Formula	Symmetry	Case	Functional	Remark	Result
Ta	No. 136	H–vacancy complex, lowest-energy Ta site, H coordinated by 4 Ta	RPBE on rescaled r²SCAN geometries	-	Eb of interstitial H to the vacancy (no ZPE, Eb > 0 for attraction) 0.22 eV; H–vacancy binding energy (relative to interstitial H, positive for attraction, with r2SCAN ZPE correction) 0.28 eV
Ti5Si3	No. 193	H bound to the Ti vacancy, lowest-energy Ti site, H coordinated by 5 Ti	r2SCAN	not checked against measurements; includes the vacancy's move to another kind of site; a site further from the vacancy may bind it more	Eb of interstitial H to the vacancy (no ZPE, Eb > 0 for attraction) -0.43 eV; Eb of interstitial H to the vacancy (with ZPE, Eb > 0 for attraction) -0.45 eV